Relaxed structures from a DFT study of these cases:
- the etch step (*GeH)(*Si)2SiH + Cl2(g) → (*Si)2SiHCl + *GeHCl (Cl2 breaking the Si-Ge dimer bond) on Si0.5Ge0.5(100)-(2×1), with one H on each dimer atom
- the etch step Cl2(g) → Cl (on a further Ge) + Cl (on a further Si), with the surface's Ge-Si parted (the first reaction of Cl2 near the Si-Ge dimer bond of (*GeH)(*Si)2SiH) on Si0.5Ge0.5(100)-(2×1), with one H on each dimer atom

They can include metastable forms, forms that only their symmetry keeps from distorting, and reference structures, such as a clean host or a free molecule. Many lattices were held, and may come from another functional. Learned potentials proposed many of the starting structures, and made any amorphous part.

A slab (2 Cl, 28 Ge, 24 H and 28 Si atoms), relaxed in r2SCAN+rVV10 with the first 32 atoms held:
82
Lattice="11.0667 0 0 0 11.0667 0 0 0 27.5" pbc="T T F"
H 3.598 0.842 6.015
H 9.121 0.841 6.005
H 4.704 1.916 6.021
H 10.257 1.954 6.036
H 0.807 3.582 6.037
H 6.372 3.599 6.017
H 1.93 4.685 6.029
H 7.483 4.721 6.046
H 9.133 6.326 6.044
H 3.584 6.371 6
H 4.724 7.489 6.036
H 10.237 7.505 6.044
H 0.831 9.102 6.049
H 6.342 9.119 6.042
H 1.928 10.234 6.017
H 7.467 10.225 6.018
Ge 2.767 0 6.959
Ge 8.3 0 6.959
Si 0 2.767 6.959
Ge 5.533 2.767 6.959
Ge 2.767 5.533 6.959
Si 8.3 5.533 6.959
Si 0 8.3 6.959
Si 5.533 8.3 6.959
Si 1.383 1.383 8.343
Ge 6.917 1.383 8.343
Si 4.15 4.15 8.343
Ge 9.683 4.15 8.343
Si 1.383 6.917 8.343
Si 6.917 6.917 8.343
Ge 4.15 9.683 8.343
Ge 9.683 9.683 8.343
Si 2.722 2.808 9.674
Si 0.054 5.51 9.705
Ge 5.531 5.535 9.725
Ge 2.753 8.282 9.746
Si 8.255 8.302 9.689
Si 5.548 11.047 9.719
Ge 0 0.046 9.764
Ge 8.335 2.74 9.792
Ge 4.11 1.382 10.991
Ge 9.665 6.898 10.987
Si 1.367 4.124 11.139
Si 6.935 4.167 11.065
Si 1.397 9.704 11.066
Si 9.721 1.4 11.237
Ge 4.16 6.921 11.23
Ge 6.904 9.666 11.176
Ge 5.54 2.77 12.368
Si 8.277 5.546 12.364
Ge 11.054 8.32 12.367
Si 2.764 11.055 12.374
Si 0.041 2.762 12.591
Ge 2.724 5.494 12.623
Ge 8.346 11.057 12.639
Si 5.535 8.305 12.656
Si 1.451 1.281 13.845
Ge 6.836 1.434 13.939
Ge 4.239 4.092 13.949
Ge 9.633 4.24 13.86
Si 6.992 6.841 13.853
Ge 1.289 6.99 13.944
Si 9.785 9.606 13.914
Si 4.079 9.774 13.853
Si 5.01 0.445 15.122
Ge 3.281 2.174 15.135
Si 6.074 5.083 15.128
Ge 8.802 7.787 15.133
Ge 2.265 8.88 15.148
Si 0.497 10.585 15.092
Ge 7.78 3.322 15.172
Si 10.526 6.051 15.15
H 5.368 0.041 16.51
H 5.72 5.494 16.517
H 10.863 5.651 16.547
H 0.103 10.981 16.472
H 2.871 2.544 16.598
H 8.19 2.977 16.622
H 8.371 8.163 16.567
H 2.665 8.533 16.591
Cl 2.555 0.777 18.01
Cl 2.12 10.344 19.304

A slab (2 Cl, 28 Ge, 24 H and 28 Si atoms), relaxed in r2SCAN+rVV10 with the first 32 atoms held:
82
Lattice="11.0667 0 0 0 11.0667 0 0 0 27.5" pbc="T T F"
H 3.598 0.842 6.015
H 9.121 0.841 6.005
H 4.704 1.916 6.021
H 10.257 1.954 6.036
H 0.807 3.582 6.037
H 6.372 3.599 6.017
H 1.93 4.685 6.029
H 7.483 4.721 6.046
H 9.133 6.326 6.044
H 3.584 6.371 6
H 4.724 7.489 6.036
H 10.237 7.505 6.044
H 0.831 9.102 6.049
H 6.342 9.119 6.042
H 1.928 10.234 6.017
H 7.467 10.225 6.018
Ge 2.767 0 6.959
Ge 8.3 0 6.959
Si 0 2.767 6.959
Ge 5.533 2.767 6.959
Ge 2.767 5.533 6.959
Si 8.3 5.533 6.959
Si 0 8.3 6.959
Si 5.533 8.3 6.959
Si 1.383 1.383 8.343
Ge 6.917 1.383 8.343
Si 4.15 4.15 8.343
Ge 9.683 4.15 8.343
Si 1.383 6.917 8.343
Si 6.917 6.917 8.343
Ge 4.15 9.683 8.343
Ge 9.683 9.683 8.343
Si 2.723 2.808 9.674
Si 0.054 5.513 9.706
Ge 5.533 5.533 9.725
Ge 2.753 8.279 9.745
Si 8.255 8.302 9.69
Si 5.551 11.046 9.718
Ge 11.065 0.045 9.764
Ge 8.334 2.739 9.792
Ge 4.118 1.385 10.989
Ge 9.667 6.903 10.993
Si 1.367 4.126 11.138
Si 6.932 4.162 11.068
Si 1.397 9.703 11.065
Si 9.716 1.397 11.237
Ge 4.159 6.917 11.23
Ge 6.907 9.666 11.179
Ge 5.533 2.773 12.378
Si 8.28 5.541 12.363
Ge 11.052 8.329 12.378
Si 2.771 11.054 12.362
Si 0.04 2.76 12.582
Ge 2.726 5.49 12.629
Si 5.53 8.307 12.652
Ge 8.341 11.058 12.651
Si 1.457 1.28 13.821
Si 6.97 6.825 13.844
Ge 9.632 4.23 13.858
Ge 1.286 6.988 13.947
Si 9.785 9.618 13.937
Si 4.074 9.773 13.851
Ge 6.824 1.432 13.95
Ge 4.219 4.07 13.966
Si 4.989 0.446 15.128
Si 6.061 5.073 15.131
Si 10.525 6.037 15.15
Ge 8.797 7.766 15.104
Ge 2.263 8.879 15.149
Si 0.513 10.602 15.094
Ge 3.249 2.167 15.161
Ge 7.776 3.32 15.175
H 5.344 0.026 16.515
H 5.723 5.499 16.52
H 10.848 5.641 16.549
H 0.186 11.06 16.473
H 2.811 2.503 16.604
H 8.19 2.983 16.625
H 8.338 8.122 16.556
H 2.667 8.539 16.593
Cl 10.111 8.622 17.933
Cl 0.525 9.173 19.2

A slab (2 Cl, 28 Ge, 24 H and 28 Si atoms), relaxed in r2SCAN+rVV10 with the first 32 atoms held:
82
Lattice="11.0667 0 0 0 11.0667 0 0 0 27.5" pbc="T T F"
H 3.598 0.842 6.015
H 9.121 0.841 6.005
H 4.704 1.916 6.021
H 10.257 1.954 6.036
H 0.807 3.582 6.037
H 6.372 3.599 6.017
H 1.93 4.685 6.029
H 7.483 4.721 6.046
H 9.133 6.326 6.044
H 3.584 6.371 6
H 4.724 7.489 6.036
H 10.237 7.505 6.044
H 0.831 9.102 6.049
H 6.342 9.119 6.042
H 1.928 10.234 6.017
H 7.467 10.225 6.018
Ge 2.767 0 6.959
Ge 8.3 0 6.959
Si 0 2.767 6.959
Ge 5.533 2.767 6.959
Ge 2.767 5.533 6.959
Si 8.3 5.533 6.959
Si 0 8.3 6.959
Si 5.533 8.3 6.959
Si 1.383 1.383 8.343
Ge 6.917 1.383 8.343
Si 4.15 4.15 8.343
Ge 9.683 4.15 8.343
Si 1.383 6.917 8.343
Si 6.917 6.917 8.343
Ge 4.15 9.683 8.343
Ge 9.683 9.683 8.343
Si 2.731 2.785 9.674
Si 0.048 5.53 9.701
Ge 5.529 5.538 9.728
Ge 2.757 8.276 9.75
Si 8.283 8.289 9.685
Si 5.529 11.054 9.715
Ge 11.061 0.049 9.77
Ge 8.329 2.745 9.79
Ge 4.09 1.353 11.041
Ge 9.7 6.924 11.04
Si 1.366 4.124 11.084
Si 6.933 4.169 11.068
Si 1.398 9.703 11.066
Ge 6.91 9.663 11.111
Si 9.708 1.406 11.237
Ge 4.158 6.919 11.243
Ge 5.526 2.775 12.373
Si 8.284 5.551 12.366
Si 2.722 11.008 12.444
Si 0.043 2.802 12.546
Ge 0.032 8.373 12.453
Ge 2.701 5.452 12.595
Si 5.584 8.326 12.61
Ge 8.294 11.051 12.599
Si 1.423 1.34 13.826
Si 6.993 6.841 13.843
Ge 6.817 1.436 13.937
Ge 9.632 4.243 13.858
Si 9.714 9.636 13.921
Si 4.154 9.766 13.861
Ge 4.213 4.069 13.953
Ge 1.283 6.925 13.97
H 4.215 6.891 15.045
Si 10.894 0.197 15.124
Si 6.058 5.082 15.112
Ge 3.14 8.002 15.128
Si 4.993 0.466 15.156
Ge 3.241 2.18 15.176
Ge 7.769 3.326 15.16
Si 10.499 6.046 15.186
Ge 8.778 7.792 15.154
H 9.894 1.216 15.554
H 5.357 0.056 16.541
H 5.731 5.486 16.509
H 2.816 2.535 16.616
H 8.182 2.978 16.608
H 10.832 5.638 16.579
H 8.332 8.164 16.583
Cl 0.674 10.519 16.849
Cl 3.048 8.244 17.287

A slab (2 Cl, 28 Ge, 24 H and 28 Si atoms), relaxed in r2SCAN+rVV10 with the first 32 atoms held:
82
Lattice="11.0667 0 0 0 11.0667 0 0 0 27.5" pbc="T T F"
H 3.598 0.842 6.015
H 9.121 0.841 6.005
H 4.704 1.916 6.021
H 10.257 1.954 6.036
H 0.807 3.582 6.037
H 6.372 3.599 6.017
H 1.93 4.685 6.029
H 7.483 4.721 6.046
H 9.133 6.326 6.044
H 3.584 6.371 6
H 4.724 7.489 6.036
H 10.237 7.505 6.044
H 0.831 9.102 6.049
H 6.342 9.119 6.042
H 1.928 10.234 6.017
H 7.467 10.225 6.018
Ge 2.767 0 6.959
Ge 8.3 0 6.959
Si 0 2.767 6.959
Ge 5.533 2.767 6.959
Ge 2.767 5.533 6.959
Si 8.3 5.533 6.959
Si 0 8.3 6.959
Si 5.533 8.3 6.959
Si 1.383 1.383 8.343
Ge 6.917 1.383 8.343
Si 4.15 4.15 8.343
Ge 9.683 4.15 8.343
Si 1.383 6.917 8.343
Si 6.917 6.917 8.343
Ge 4.15 9.683 8.343
Ge 9.683 9.683 8.343
Si 2.723 2.808 9.673
Si 0.053 5.513 9.706
Ge 5.532 5.534 9.726
Ge 2.754 8.28 9.746
Si 8.255 8.302 9.689
Si 5.551 11.046 9.718
Ge -0.001 0.045 9.765
Ge 8.334 2.739 9.792
Ge 4.115 1.383 10.987
Ge 9.665 6.902 10.992
Si 1.368 4.127 11.136
Si 6.931 4.161 11.066
Si 1.397 9.702 11.066
Si 9.715 1.396 11.238
Ge 4.161 6.918 11.232
Ge 6.907 9.665 11.178
Ge 5.531 2.773 12.374
Si 8.274 5.543 12.361
Ge 11.051 8.328 12.378
Si 2.771 11.053 12.362
Si 0.041 2.761 12.579
Ge 2.725 5.491 12.627
Si 5.534 8.309 12.655
Ge 8.342 11.056 12.651
Si 1.458 1.283 13.82
Ge 9.629 4.23 13.849
Ge 6.824 1.434 13.945
Si 6.976 6.829 13.851
Ge 1.286 6.988 13.947
Si 9.785 9.614 13.938
Si 4.076 9.775 13.851
Ge 4.22 4.072 13.962
Si 4.99 0.45 15.127
Si 6.06 5.073 15.129
Si 10.525 6.031 15.142
Ge 8.802 7.766 15.12
Ge 2.263 8.881 15.146
Si 0.514 10.605 15.089
Ge 3.25 2.17 15.16
Ge 7.776 3.321 15.173
H 5.342 0.033 16.516
H 5.712 5.489 16.519
H 10.844 5.613 16.536
H 0.184 11.063 16.468
H 2.811 2.509 16.602
H 8.194 2.976 16.621
H 8.364 8.117 16.573
H 2.668 8.542 16.59
Cl 10.377 8.559 17.946
Cl 0.819 9.157 19.137

A slab (2 Cl, 28 Ge, 24 H and 28 Si atoms), relaxed in r2SCAN+rVV10 with the first 32 atoms held:
82
Lattice="11.0667 0 0 0 11.0667 0 0 0 27.5" pbc="T T F"
H 3.598 0.842 6.015
H 9.121 0.841 6.005
H 4.704 1.916 6.021
H 10.257 1.954 6.036
H 0.807 3.582 6.037
H 6.372 3.599 6.017
H 1.93 4.685 6.029
H 7.483 4.721 6.046
H 9.133 6.326 6.044
H 3.584 6.371 6
H 4.724 7.489 6.036
H 10.237 7.505 6.044
H 0.831 9.102 6.049
H 6.342 9.119 6.042
H 1.928 10.234 6.017
H 7.467 10.225 6.018
Ge 2.767 0 6.959
Ge 8.3 0 6.959
Si 0 2.767 6.959
Ge 5.533 2.767 6.959
Ge 2.767 5.533 6.959
Si 8.3 5.533 6.959
Si 0 8.3 6.959
Si 5.533 8.3 6.959
Si 1.383 1.383 8.343
Ge 6.917 1.383 8.343
Si 4.15 4.15 8.343
Ge 9.683 4.15 8.343
Si 1.383 6.917 8.343
Si 6.917 6.917 8.343
Ge 4.15 9.683 8.343
Ge 9.683 9.683 8.343
Si 2.719 2.812 9.677
Si 0.058 5.508 9.709
Ge 5.559 5.521 9.725
Ge 2.735 8.285 9.741
Si 8.253 8.304 9.693
Si 5.546 11.05 9.716
Ge 0.009 0.018 9.764
Ge 8.327 2.761 9.786
Ge 4.112 1.386 10.989
Ge 9.664 6.896 10.992
Si 1.368 4.127 11.149
Si 6.969 4.189 11.116
Si 1.371 9.663 11.113
Si 9.721 1.401 11.178
Ge 4.159 6.914 11.167
Ge 6.899 9.672 11.175
Ge 5.542 2.78 12.37
Si 8.324 5.587 12.443
Si 2.759 11.046 12.362
Ge 11.004 8.272 12.455
Ge 8.344 0.044 12.596
Si 0.015 2.73 12.551
Ge 2.758 5.519 12.596
Si 5.487 8.297 12.603
Si 1.453 1.282 13.812
Si 6.914 6.862 13.842
Si 4.071 9.77 13.838
Ge 6.831 1.446 13.943
Ge 4.232 4.083 13.945
Ge 9.641 4.183 13.894
Si 9.765 9.694 13.91
Ge 1.327 6.976 13.988
H 1.406 4.111 14.936
Si 4.995 0.445 15.108
Ge 3.262 2.17 15.136
Si 6.053 5.087 15.146
Ge 8.139 8.46 15.14
Si 0.508 10.614 15.1
Ge 7.763 3.325 15.208
Si 0.356 5.14 15.168
Ge 2.268 8.896 15.163
H 7.142 9.433 15.815
H 5.343 0.031 16.498
H 5.698 5.506 16.532
H 0.156 11.039 16.484
H 2.826 2.512 16.577
H 2.683 8.573 16.607
H 8.17 2.975 16.654
Cl 9.082 7.441 16.825
Cl 0.243 5.118 17.223

A slab (2 Cl, 28 Ge, 24 H and 28 Si atoms), relaxed in r2SCAN+rVV10 with the first 32 atoms held:
82
Lattice="11.0667 0 0 0 11.0667 0 0 0 27.5" pbc="T T F"
H 3.598 0.842 6.015
H 9.121 0.841 6.005
H 4.704 1.916 6.021
H 10.257 1.954 6.036
H 0.807 3.582 6.037
H 6.372 3.599 6.017
H 1.93 4.685 6.029
H 7.483 4.721 6.046
H 9.133 6.326 6.044
H 3.584 6.371 6
H 4.724 7.489 6.036
H 10.237 7.505 6.044
H 0.831 9.102 6.049
H 6.342 9.119 6.042
H 1.928 10.234 6.017
H 7.467 10.225 6.018
Ge 2.767 0 6.959
Ge 8.3 0 6.959
Si 0 2.767 6.959
Ge 5.533 2.767 6.959
Ge 2.767 5.533 6.959
Si 8.3 5.533 6.959
Si 0 8.3 6.959
Si 5.533 8.3 6.959
Si 1.383 1.383 8.343
Ge 6.917 1.383 8.343
Si 4.15 4.15 8.343
Ge 9.683 4.15 8.343
Si 1.383 6.917 8.343
Si 6.917 6.917 8.343
Ge 4.15 9.683 8.343
Ge 9.683 9.683 8.343
Si 2.722 2.81 9.672
Si 0.054 5.513 9.705
Ge 5.532 5.534 9.726
Ge 2.753 8.28 9.747
Si 8.257 8.301 9.689
Si 5.551 11.046 9.718
Ge 11.065 0.046 9.765
Ge 8.333 2.739 9.792
Ge 4.116 1.387 10.985
Ge 9.666 6.9 10.991
Si 1.368 4.127 11.137
Si 6.935 4.164 11.066
Si 1.395 9.702 11.066
Si 9.718 1.398 11.239
Ge 4.16 6.92 11.23
Ge 6.91 9.666 11.176
Ge 5.532 2.777 12.372
Si 8.279 5.542 12.363
Ge 11.048 8.327 12.379
Si 2.772 11.054 12.36
Si 0.038 2.766 12.585
Ge 2.725 5.491 12.626
Si 5.54 8.304 12.648
Ge 8.343 11.059 12.65
Si 1.466 1.293 13.822
Si 6.989 6.835 13.846
Si 4.087 9.776 13.839
Ge 6.827 1.439 13.942
Ge 9.636 4.241 13.864
Ge 1.283 6.986 13.946
Si 9.775 9.606 13.939
Ge 4.225 4.078 13.963
Si 4.997 0.448 15.122
Si 6.067 5.083 15.124
Ge 8.785 7.777 15.144
Ge 2.281 8.875 15.131
Si 0.525 10.588 15.063
Ge 3.261 2.173 15.162
Ge 7.777 3.325 15.172
Si 10.522 6.052 15.161
H 5.347 0.027 16.509
H 5.727 5.5 16.516
H 0.199 11.036 16.461
H 2.818 2.504 16.605
H 8.181 2.976 16.622
H 10.863 5.648 16.555
H 8.317 8.136 16.569
H 2.691 8.548 16.576
Cl 10.866 9.195 17.961
Cl 10.387 7.715 19.238

A slab (2 Cl, 28 Ge, 24 H and 28 Si atoms), relaxed in r2SCAN+rVV10 with the first 32 atoms held:
82
Lattice="11.0667 0 0 0 11.0667 0 0 0 27.5" pbc="T T F"
H 3.598 0.842 6.015
H 9.121 0.841 6.005
H 4.704 1.916 6.021
H 10.257 1.954 6.036
H 0.807 3.582 6.037
H 6.372 3.599 6.017
H 1.93 4.685 6.029
H 7.483 4.721 6.046
H 9.133 6.326 6.044
H 3.584 6.371 6
H 4.724 7.489 6.036
H 10.237 7.505 6.044
H 0.831 9.102 6.049
H 6.342 9.119 6.042
H 1.928 10.234 6.017
H 7.467 10.225 6.018
Ge 2.767 0 6.959
Ge 8.3 0 6.959
Si 0 2.767 6.959
Ge 5.533 2.767 6.959
Ge 2.767 5.533 6.959
Si 8.3 5.533 6.959
Si 0 8.3 6.959
Si 5.533 8.3 6.959
Si 1.383 1.383 8.343
Ge 6.917 1.383 8.343
Si 4.15 4.15 8.343
Ge 9.683 4.15 8.343
Si 1.383 6.917 8.343
Si 6.917 6.917 8.343
Ge 4.15 9.683 8.343
Ge 9.683 9.683 8.343
Si 2.722 2.809 9.673
Si 0.054 5.513 9.705
Ge 5.532 5.534 9.726
Ge 2.753 8.279 9.746
Si 8.257 8.301 9.689
Si 5.551 11.046 9.718
Ge 11.065 0.045 9.765
Ge 8.333 2.74 9.792
Ge 4.116 1.387 10.987
Ge 9.667 6.901 10.992
Si 1.367 4.126 11.137
Si 6.934 4.164 11.066
Si 1.395 9.702 11.067
Si 9.717 1.398 11.238
Ge 4.16 6.92 11.23
Ge 6.909 9.666 11.176
Ge 5.534 2.776 12.373
Si 8.279 5.543 12.362
Ge 11.052 8.325 12.38
Si 2.771 11.054 12.361
Si 0.038 2.765 12.584
Ge 2.725 5.491 12.626
Si 5.54 8.304 12.649
Ge 8.345 11.058 12.65
Si 1.464 1.291 13.823
Si 6.989 6.835 13.847
Si 4.088 9.777 13.839
Ge 6.829 1.438 13.943
Ge 9.635 4.24 13.861
Ge 1.286 6.986 13.949
Si 9.777 9.604 13.938
Ge 4.224 4.077 13.962
Si 4.996 0.45 15.122
Si 6.066 5.082 15.125
Ge 8.787 7.777 15.143
Ge 2.284 8.876 15.133
Si 0.524 10.587 15.065
Ge 3.259 2.174 15.161
Ge 7.778 3.326 15.173
Si 10.522 6.05 15.16
H 5.346 0.028 16.51
H 5.725 5.499 16.516
H 0.188 11.032 16.463
H 2.819 2.509 16.603
H 8.185 2.985 16.624
H 10.86 5.644 16.554
H 8.323 8.141 16.568
H 2.695 8.549 16.578
Cl 10.915 9.238 18.014
Cl 10.516 7.756 19.316

A slab (2 Cl, 28 Ge, 24 H and 28 Si atoms), relaxed in r2SCAN+rVV10 with the first 32 atoms held:
82
Lattice="11.0667 0 0 0 11.0667 0 0 0 27.5" pbc="T T F"
H 3.598 0.842 6.015
H 9.121 0.841 6.005
H 4.704 1.916 6.021
H 10.257 1.954 6.036
H 0.807 3.582 6.037
H 6.372 3.599 6.017
H 1.93 4.685 6.029
H 7.483 4.721 6.046
H 9.133 6.326 6.044
H 3.584 6.371 6
H 4.724 7.489 6.036
H 10.237 7.505 6.044
H 0.831 9.102 6.049
H 6.342 9.119 6.042
H 1.928 10.234 6.017
H 7.467 10.225 6.018
Ge 2.767 0 6.959
Ge 8.3 0 6.959
Si 0 2.767 6.959
Ge 5.533 2.767 6.959
Ge 2.767 5.533 6.959
Si 8.3 5.533 6.959
Si 0 8.3 6.959
Si 5.533 8.3 6.959
Si 1.383 1.383 8.343
Ge 6.917 1.383 8.343
Si 4.15 4.15 8.343
Ge 9.683 4.15 8.343
Si 1.383 6.917 8.343
Si 6.917 6.917 8.343
Ge 4.15 9.683 8.343
Ge 9.683 9.683 8.343
Si 2.722 2.81 9.672
Si 0.054 5.512 9.706
Ge 5.531 5.535 9.726
Ge 2.752 8.28 9.745
Si 8.257 8.301 9.689
Si 5.55 11.047 9.719
Ge 11.065 0.045 9.765
Ge 8.333 2.74 9.792
Ge 4.114 1.388 10.986
Ge 9.668 6.901 10.993
Si 1.366 4.125 11.139
Si 6.933 4.163 11.066
Si 1.396 9.703 11.065
Si 9.716 1.398 11.238
Ge 4.158 6.919 11.229
Ge 6.909 9.665 11.176
Ge 5.532 2.776 12.373
Si 8.275 5.545 12.362
Ge 11.054 8.325 12.38
Si 2.767 11.059 12.36
Si 0.042 2.758 12.587
Ge 2.724 5.489 12.627
Si 5.535 8.306 12.647
Ge 8.345 11.056 12.65
Si 1.456 1.279 13.833
Si 6.982 6.835 13.846
Si 4.081 9.778 13.833
Ge 6.826 1.435 13.942
Ge 9.626 4.228 13.856
Si 9.785 9.609 13.936
Ge 4.221 4.074 13.964
Ge 1.292 6.988 13.953
Si 4.993 0.446 15.12
Si 6.062 5.081 15.126
Si 10.509 6.054 15.136
Ge 8.781 7.785 15.132
Ge 2.283 8.881 15.138
Si 0.516 10.587 15.095
Ge 3.255 2.169 15.163
Ge 7.771 3.322 15.174
H 5.344 0.022 16.507
H 5.722 5.499 16.517
H 10.826 5.629 16.542
H 0.175 11.007 16.485
H 2.823 2.504 16.608
H 8.186 2.978 16.623
H 8.342 8.142 16.568
H 2.735 8.558 16.569
Cl 0.228 7.558 17.957
Cl 0.814 9.094 19.116

A slab (2 Cl, 28 Ge, 24 H and 28 Si atoms), relaxed in r2SCAN+rVV10 with the first 32 atoms held:
82
Lattice="11.0667 0 0 0 11.0667 0 0 0 27.5" pbc="T T F"
H 3.598 0.842 6.015
H 9.121 0.841 6.006
H 4.704 1.916 6.021
H 10.257 1.954 6.036
H 0.807 3.582 6.037
H 6.372 3.599 6.017
H 1.93 4.685 6.029
H 7.483 4.721 6.046
H 9.133 6.326 6.044
H 3.584 6.371 6
H 4.724 7.488 6.036
H 10.237 7.505 6.044
H 0.831 9.102 6.049
H 6.342 9.119 6.042
H 1.928 10.234 6.017
H 7.467 10.225 6.018
Ge 2.767 0 6.959
Ge 8.3 0 6.959
Si 0 2.767 6.959
Ge 5.533 2.767 6.959
Ge 2.767 5.533 6.959
Si 8.3 5.533 6.959
Si 0 8.3 6.959
Si 5.533 8.3 6.959
Si 1.383 1.383 8.343
Ge 6.917 1.383 8.343
Si 4.15 4.15 8.343
Ge 9.683 4.15 8.343
Si 1.383 6.917 8.343
Si 6.917 6.917 8.343
Ge 4.15 9.683 8.343
Ge 9.683 9.683 8.343
Si 2.732 2.784 9.675
Si 0.048 5.53 9.701
Ge 5.53 5.537 9.729
Si 8.283 8.289 9.687
Si 5.53 11.053 9.715
Ge 11.059 0.05 9.771
Ge 8.328 2.745 9.79
Ge 2.756 8.277 9.751
Ge 4.091 1.352 11.042
Ge 9.7 6.924 11.041
Si 1.365 4.123 11.084
Si 6.933 4.168 11.069
Si 1.397 9.703 11.068
Ge 6.91 9.663 11.113
Si 9.706 1.406 11.238
Ge 4.157 6.92 11.244
Ge 5.527 2.773 12.375
Si 8.284 5.55 12.367
Si 2.721 11.009 12.446
Si 0.04 2.803 12.545
Ge 0.03 8.373 12.455
Ge 2.699 5.453 12.594
Si 5.583 8.328 12.612
Ge 8.292 11.053 12.603
Si 1.419 1.343 13.825
Si 6.992 6.841 13.843
Ge 6.816 1.437 13.945
Ge 9.631 4.243 13.861
Si 9.711 9.638 13.922
Si 4.154 9.77 13.865
Ge 4.212 4.069 13.952
Ge 1.282 6.925 13.972
H 4.226 6.879 14.974
Si 10.92 0.171 15.131
Si 6.056 5.083 15.113
Ge 3.154 7.988 15.117
Si 4.989 0.47 15.161
Ge 3.236 2.184 15.177
Ge 7.77 3.327 15.167
Si 10.498 6.046 15.188
Ge 8.778 7.791 15.154
H 9.944 1.169 15.656
H 5.349 0.058 16.547
H 5.726 5.489 16.509
H 2.81 2.54 16.616
H 8.185 2.98 16.614
H 10.832 5.639 16.581
H 8.332 8.162 16.583
Cl 0.79 10.413 16.774
Cl 3.13 8.149 17.287

A slab (2 Cl, 28 Ge, 24 H and 28 Si atoms), relaxed in r2SCAN+rVV10 with the first 32 atoms held:
82
Lattice="11.0667 0 0 0 11.0667 0 0 0 27.5" pbc="T T F"
H 3.598 0.842 6.015
H 9.121 0.841 6.005
H 4.704 1.916 6.021
H 10.257 1.954 6.036
H 0.807 3.582 6.037
H 6.372 3.599 6.017
H 1.93 4.685 6.029
H 7.483 4.721 6.046
H 9.133 6.326 6.044
H 3.584 6.371 6
H 4.724 7.489 6.036
H 10.237 7.505 6.044
H 0.831 9.102 6.049
H 6.342 9.119 6.042
H 1.928 10.234 6.017
H 7.467 10.225 6.018
Ge 2.767 0 6.959
Ge 8.3 0 6.959
Si 0 2.767 6.959
Ge 5.533 2.767 6.959
Ge 2.767 5.533 6.959
Si 8.3 5.533 6.959
Si 0 8.3 6.959
Si 5.533 8.3 6.959
Si 1.383 1.383 8.343
Ge 6.917 1.383 8.343
Si 4.15 4.15 8.343
Ge 9.683 4.15 8.343
Si 1.383 6.917 8.343
Si 6.917 6.917 8.343
Ge 4.15 9.683 8.343
Ge 9.683 9.683 8.343
Si 2.73 2.787 9.676
Si 0.05 5.525 9.702
Ge 5.531 5.535 9.727
Ge 2.756 8.276 9.747
Si 8.28 8.29 9.688
Si 5.535 11.052 9.715
Ge 11.059 0.051 9.768
Ge 8.328 2.745 9.79
Ge 4.1 1.359 11.033
Ge 9.695 6.915 11.033
Si 1.361 4.118 11.095
Si 6.933 4.168 11.071
Si 1.399 9.705 11.06
Ge 6.913 9.668 11.123
Si 9.708 1.407 11.239
Ge 4.159 6.919 11.237
Ge 5.527 2.778 12.379
Si 8.282 5.547 12.371
Ge 0.024 8.37 12.431
Si 2.73 11.016 12.425
Ge 8.296 -0.001 12.612
Si 0.031 2.798 12.561
Ge 2.703 5.456 12.591
Si 5.578 8.325 12.609
Si 1.43 1.338 13.816
Si 6.988 6.847 13.841
Ge 9.626 4.244 13.876
Ge 1.283 6.933 13.95
Si 9.715 9.637 13.909
Si 4.149 9.77 13.851
Ge 6.817 1.446 13.953
Ge 4.209 4.078 13.954
Si 6.051 5.093 15.106
Ge 8.78 7.795 15.142
Ge 3.079 8.064 15.148
Si 0.135 10.96 15.129
Si 4.991 0.465 15.154
Ge 3.241 2.183 15.169
Ge 7.756 3.343 15.179
Si 10.506 6.054 15.181
H 4.159 6.972 15.32
H 1.07 10.076 15.865
H 5.347 0.05 16.539
H 5.727 5.493 16.505
Cl 10.188 0.979 16.579
H 2.803 2.53 16.607
H 8.116 3.046 16.648
H 10.846 5.657 16.576
H 8.338 8.175 16.571
Cl 2.685 8.567 17.236

A slab (2 Cl, 28 Ge, 24 H and 28 Si atoms), relaxed in r2SCAN+rVV10 with the first 32 atoms held:
82
Lattice="11.0667 0 0 0 11.0667 0 0 0 27.5" pbc="T T F"
H 3.598 0.842 6.015
H 9.121 0.841 6.005
H 4.704 1.916 6.021
H 10.257 1.954 6.036
H 0.807 3.582 6.037
H 6.372 3.599 6.017
H 1.93 4.685 6.029
H 7.483 4.721 6.046
H 9.133 6.326 6.044
H 3.584 6.371 6
H 4.724 7.489 6.036
H 10.237 7.505 6.044
H 0.831 9.102 6.049
H 6.342 9.119 6.042
H 1.928 10.234 6.017
H 7.467 10.225 6.018
Ge 2.767 0 6.959
Ge 8.3 0 6.959
Si 0 2.767 6.959
Ge 5.533 2.767 6.959
Ge 2.767 5.533 6.959
Si 8.3 5.533 6.959
Si 0 8.3 6.959
Si 5.533 8.3 6.959
Si 1.383 1.383 8.343
Ge 6.917 1.383 8.343
Si 4.15 4.15 8.343
Ge 9.683 4.15 8.343
Si 1.383 6.917 8.343
Si 6.917 6.917 8.343
Ge 4.15 9.683 8.343
Ge 9.683 9.683 8.343
Si 2.732 2.784 9.674
Si 0.048 5.53 9.701
Ge 5.529 5.538 9.728
Ge 2.756 8.276 9.749
Si 8.283 8.289 9.686
Si 5.53 11.053 9.715
Ge 11.061 0.049 9.77
Ge 8.329 2.745 9.789
Ge 4.091 1.351 11.04
Ge 9.7 6.924 11.039
Si 1.365 4.123 11.083
Si 6.933 4.169 11.067
Si 1.398 9.703 11.066
Ge 6.91 9.663 11.113
Si 9.708 1.406 11.237
Ge 4.158 6.92 11.244
Ge 5.527 2.774 12.371
Si 8.284 5.551 12.365
Si 2.722 11.008 12.445
Si 0.042 2.803 12.544
Ge 0.032 8.373 12.453
Ge 2.699 5.452 12.593
Si 5.583 8.327 12.612
Ge 8.295 11.052 12.601
Si 1.422 1.342 13.823
Si 6.994 6.842 13.843
Ge 6.816 1.436 13.938
Ge 9.631 4.243 13.858
Si 9.715 9.637 13.922
Si 4.153 9.767 13.866
Ge 4.213 4.07 13.95
Ge 1.281 6.923 13.97
H 4.22 6.884 15.003
Si 10.916 0.179 15.128
Si 6.058 5.082 15.11
Ge 3.145 7.992 15.124
Si 4.991 0.469 15.157
Ge 3.239 2.184 15.173
Ge 7.768 3.325 15.159
Si 10.499 6.045 15.186
Ge 8.779 7.791 15.155
H 9.929 1.185 15.618
H 5.354 0.062 16.543
H 5.728 5.486 16.506
H 2.814 2.54 16.613
H 8.184 2.977 16.606
H 10.832 5.637 16.579
H 8.333 8.162 16.584
Cl 0.756 10.45 16.801
Cl 3.089 8.179 17.291
